Formula; Case; Theory; Remark; Result
a-In–Ga–Zn–O with cation ratio In:Ga:Zn = 5:1:6; "O atom (bonded to 1 In and 3 Zn; to 3 Zn without the defect; 2.62 Å from the defect) at interstitial H (charge -1; as H on metal; nearest metals Zn at 1.7 Å, In at 2.0 Å, In at 2.6 Å, Zn at 3.0 Å and Ga at 3.1 Å)"; LAK on r²SCAN geometries; "such values missed their lab check; a learned potential made the glass; usually not the lowest form at this charge"; quadrupole coupling C_Q of ¹⁷O 1.55 MHz
a-InGaZnO4 (cooling rate 270 K/ps); "O atom (bonded to 3 In and 1 Zn; to 2 In and 1 Zn without the defect; 3.79 Å from the defect) at interstitial H (charge -1; as a hydroxyl; nearest metals Zn at 2.4 Å, Ga at 2.4 Å, Ga at 2.8 Å, Ga at 3.4 Å and Ga at 3.6 Å)"; r2SCAN; "such values missed their lab check; a learned potential made the glass; metals trap two of the electrons, and in HSE06 such forms are almost never as stable as charge +1; includes a lasting rearrangement of the glass"; "quadrupole coupling C_Q of ¹⁷O -1.02 MHz; field-gradient asymmetry η 0.08"
a-In–Ga–Zn–O with cation ratio In:Ga:Zn = 10:1:1; "O atom (bonded to 2 In and 2 Ga; to 1 In and 2 Ga without the defect; 3.89 Å from the defect) at interstitial H (charge -1; as a hydroxyl; nearest metals In at 2.6 Å, Ga at 2.6 Å, Ga at 2.8 Å, In at 2.8 Å and In at 3.1 Å)"; r2SCAN; "such values missed their lab check; a learned potential made the glass; it may ionize in a larger cell; metals trap two of the electrons, and in HSE06 such forms are almost never as stable as charge +1; includes a lasting rearrangement of the glass"; "quadrupole coupling C_Q of ¹⁷O 3.15 MHz; field-gradient asymmetry η 0.57"
amorphous oxide of In and Zn in the atomic ratio 1:3; O atom (bonded to 1 In and 4 Zn at 1.95 to 2.27 Å), quenched sample no. 4, free of defects; HSE06 on r²SCAN geometries; "such values missed their lab check; a learned potential made the glass"; quadrupole coupling C_Q of ¹⁷O 1.37 MHz
a-In–Ga–Zn–O with cation ratio In:Ga:Zn = 1:2:1; "O atom (bonded to 3 Ga; 3.13 Å from the defect) at an O vacancy (charge 0; the missing O was bonded to 2 Ga and 1 Zn; nearest metals Zn at 1.6 Å, Ga at 1.6 Å, Ga at 1.6 Å, Ga at 3.1 Å and Ga at 3.3 Å)"; LAK on r²SCAN geometries; "such values missed their lab check; a learned potential made the glass"; quadrupole coupling C_Q of ¹⁷O 4.35 MHz
a-In–Ga–Zn–O with cation ratio In:Ga:Zn = 2:1:3; "O atom (neighbours Ga at 1.80 Å (which has 4 O), In at 2.15 Å (5 O), In at 2.19 Å (5 O); 2.53 Å from the defect) at an O vacancy holding one H (charge +1; as H on metal; the missing O was bonded to 1 In, 2 Ga and 1 Zn; nearest metals Ga at 1.8 Å, Zn at 2.0 Å, Ga at 2.3 Å, In at 2.6 Å and In at 3.3 Å)"; r2SCAN; "such values missed their lab check; a learned potential made the glass"; "quadrupole coupling C_Q of ¹⁷O 5.61 MHz; field-gradient asymmetry η 0.47"
a-In–Ga–Zn–O with cation ratio In:Ga:Zn = 2:1:1; O atom (bonded to 2 In and 1 Ga at 1.83 to 2.10 Å), quenched sample no. 7, free of defects; HSE06 on r²SCAN geometries; "such values missed their lab check; a learned potential made the glass"; quadrupole coupling C_Q of ¹⁷O 4.91 MHz
amorphous In-Ga-Zn oxide (In:Ga:Zn = 2:1:2); "O atom (of a hydroxyl; neighbours Zn at 1.93 Å (which has 4 O), Zn at 2.07 Å (4 O), In at 2.43 Å (5 O); H at 0.979 Å; 0.98 Å from the defect) at interstitial H (charge +1; as a hydroxyl; nearest metals Zn at 2.4 Å, Zn at 2.5 Å, In at 2.8 Å, Ga at 3.0 Å and In at 3.1 Å)"; LAK on r²SCAN geometries; "such values missed their lab check; a learned potential made the glass; the sign means little, as η is near 1"; "quadrupole coupling C_Q of ¹⁷O -5.45 MHz; field-gradient asymmetry η 0.83"
a-In–Ga–Zn–O with cation ratio In:Ga:Zn = 3:1:1; "O atom (bonded to 3 In; to 4 In without the defect; 2.44 Å from the defect) at an O vacancy holding one H (charge -1; as H on metal; the missing O was bonded to 3 In and 1 Ga; nearest metals Ga at 1.4 Å, In at 2.0 Å, In at 2.5 Å, In at 3.6 Å and Ga at 3.9 Å)"; LAK on r²SCAN geometries; "such values missed their lab check; a learned potential made the glass; metals trap two of the electrons, and in HSE06 such forms are almost never as stable as charge +1"; quadrupole coupling C_Q of ¹⁷O 1.87 MHz
a-In–Ga–Zn–O with cation ratio In:Ga:Zn = 4:2:3; "O atom (bonded to 1 In, 1 Ga and 2 Zn; 2.46 Å from the defect) at interstitial H (charge -1; as H on metal; nearest metals Ga at 1.6 Å, Zn at 2.0 Å, In at 2.7 Å, Zn at 3.0 Å and Zn at 3.3 Å)"; LAK on r²SCAN geometries; "such values missed their lab check; a learned potential made the glass; usually not the lowest form at this charge"; quadrupole coupling C_Q of ¹⁷O -2.45 MHz
a-In–Ga–Zn–O with cation ratio In:Ga:Zn = 4:1:1; O atom (bonded to 4 In at 2.17 to 2.53 Å), quenched sample no. 1, free of defects; r²SCAN with semicore states; "such values missed their lab check; a learned potential made the glass"; quadrupole coupling C_Q of ¹⁷O 5.53 MHz
a-In–Ga–Zn–O with cation ratio In:Ga:Zn = 3:1:2; "O atom (bonded to 1 In, 2 Ga and 1 Zn; 2.94 Å from the defect) at an O vacancy holding one H (charge -1; as H on metal; the missing O was bonded to 2 In, 1 Ga and 1 Zn; nearest metals Zn at 1.9 Å, Ga at 2.0 Å, In at 2.1 Å, In at 2.4 Å and Ga at 3.4 Å)"; LAK on r²SCAN geometries; "such values missed their lab check; a learned potential made the glass; it may ionize in a larger cell; metals trap two of the electrons, and in HSE06 such forms are almost never as stable as charge +1"; quadrupole coupling C_Q of ¹⁷O 2.49 MHz
amorphous oxide of Ga and Zn in the atomic ratio 2:1; O atom (bonded to 2 Ga and 1 Zn at 1.85 to 1.87 Å), quenched sample no. 2, free of defects; r²SCAN with semicore states; "such values missed their lab check; a learned potential made the glass"; quadrupole coupling C_Q of ¹⁷O 4.92 MHz
amorphous In-Ga-Zn oxide (In:Ga:Zn = 1:3:2); "O atom (bonded to 2 In and 2 Ga; 3.91 Å from the defect) at an O vacancy holding one H (charge -1; as H on metal; the missing O was bonded to 1 In, 1 Ga and 1 Zn; nearest metals Zn at 1.5 Å, Ga at 1.6 Å, In at 2.4 Å, Ga at 3.1 Å and Zn at 3.3 Å)"; r2SCAN; "such values missed their lab check; a learned potential made the glass; the structure isn't a minimum in HSE06; metals trap two of the electrons, and in HSE06 such forms are almost never as stable as charge +1"; "quadrupole coupling C_Q of ¹⁷O 3.69 MHz; field-gradient asymmetry η 0.79"
amorphous oxide of In and Zn in the atomic ratio 1:5; "O atom (bonded to 4 Zn; 3.28 Å from the defect) at an O vacancy holding one H (charge +1; as H on metal; the missing O was bonded to 4 Zn; nearest metals Zn at 1.9 Å, Zn at 2.0 Å, Zn at 2.0 Å, Zn at 2.8 Å and Zn at 3.1 Å)"; HSE06 on r²SCAN geometries; "such values missed their lab check; a learned potential made the glass"; quadrupole coupling C_Q of ¹⁷O 1.88 MHz
amorphous In-Ga-Zn oxide (In:Ga:Zn = 5:1:3); "O atom (bonded to 2 In and 2 Zn; to 1 In and 2 Zn without the defect; 3.45 Å from the defect) at an O vacancy (charge +2; the missing O was bonded to 1 Ga and 2 Zn; nearest metals Zn at 2.4 Å, Ga at 2.5 Å, Zn at 2.7 Å, Zn at 3.0 Å and Zn at 3.4 Å)"; LAK on r²SCAN geometries; "such values missed their lab check; a learned potential made the glass; includes a lasting rearrangement of the glass"; quadrupole coupling C_Q of ¹⁷O -2.37 MHz
amorphous-phase Ga2O3; O atom (bonded to 3 Ga at 1.81 to 1.88 Å), quenched sample no. 3, free of defects; r2SCAN; "such values missed their lab check; a learned potential made the glass"; "quadrupole coupling C_Q of ¹⁷O 5.26 MHz; field-gradient asymmetry η 0.24"
a-In–Ga–Zn–O with cation ratio In:Ga:Zn = 1:4:1; "O atom (bonded to 2 Ga and 1 Zn; 2.92 Å from the defect) at an O vacancy (charge 0; the missing O was bonded to 1 In and 2 Ga; nearest metals Ga at 1.3 Å, Ga at 1.7 Å, In at 2.5 Å, Ga at 3.1 Å and Ga at 3.4 Å)"; r2SCAN; "such values missed their lab check; a learned potential made the glass; the sign means little, as η is near 1"; "quadrupole coupling C_Q of ¹⁷O 4.52 MHz; field-gradient asymmetry η 0.99"
a-In–Ga–Zn–O with cation ratio In:Ga:Zn = 2:3:1; "O atom (bonded to 2 In, 1 Ga and 1 Zn; 3.27 Å from the defect) at an O vacancy (charge 0; the missing O was bonded to 1 In, 1 Ga and 1 Zn; nearest metals Ga at 1.4 Å, Zn at 2.0 Å, In at 2.0 Å, In at 3.3 Å and Zn at 3.4 Å)"; LAK on r²SCAN geometries; "such values missed their lab check; a learned potential made the glass"; quadrupole coupling C_Q of ¹⁷O -3.10 MHz
amorphous oxide of In and Zn in the atomic ratio 1:1; "O atom (bonded to 2 In and 2 Zn; 3.16 Å from the defect) at an O vacancy (charge +2; the missing O was bonded to 1 In and 3 Zn; nearest metals Zn at 2.3 Å, Zn at 2.3 Å, Zn at 2.5 Å, In at 2.5 Å and Zn at 3.0 Å)"; r2SCAN; "such values missed their lab check; a learned potential made the glass"; "quadrupole coupling C_Q of ¹⁷O 3.03 MHz; field-gradient asymmetry η 0.22"
amorphous oxide of In and Zn in the atomic ratio 2:1; "O atom (bonded to 1 In and 2 Zn; 1.71 Å from the defect) at interstitial H (charge -1; as a hydroxyl; nearest metals In at 2.6 Å, Zn at 2.7 Å, In at 2.7 Å, In at 2.7 Å and Zn at 2.8 Å)"; LAK on r²SCAN geometries; "such values missed their lab check; a learned potential made the glass; it may ionize in a larger cell; metals trap two of the electrons, and in HSE06 such forms are almost never as stable as charge +1"; quadrupole coupling C_Q of ¹⁷O 3.45 MHz
a-In–Ga–Zn–O with cation ratio In:Ga:Zn = 1:1:2; O atom (bonded to 2 Ga and 1 Zn at 1.82 to 2.01 Å), quenched sample no. 6, free of defects; r2SCAN; "such values missed their lab check; a learned potential made the glass"; "quadrupole coupling C_Q of ¹⁷O 5.14 MHz; field-gradient asymmetry η 0.71"
amorphous oxide of In and Ga in the atomic ratio 3:1; "O atom (neighbours Ga at 1.86 Å (which has 4 O), In at 2.07 Å (5 O), In at 2.08 Å (5 O); 3.33 Å from the defect) at an O vacancy holding one H (charge +1; as H on metal; the missing O was bonded to 3 In and 1 Ga; nearest metals In at 2.1 Å, In at 2.4 Å, In at 2.5 Å, Ga at 3.2 Å and Ga at 3.4 Å)"; LAK on r²SCAN geometries; "such values missed their lab check; a learned potential made the glass; includes a lasting rearrangement of the glass"; "quadrupole coupling C_Q of ¹⁷O 3.39 MHz; field-gradient asymmetry η 0.58"
a-In–Ga–Zn–O with cation ratio In:Ga:Zn = 2:2:1; O atom (bonded to 2 In and 1 Ga at 1.82 to 2.11 Å), quenched sample no. 6, free of defects; r²SCAN with semicore states; "such values missed their lab check; a learned potential made the glass"; quadrupole coupling C_Q of ¹⁷O 4.96 MHz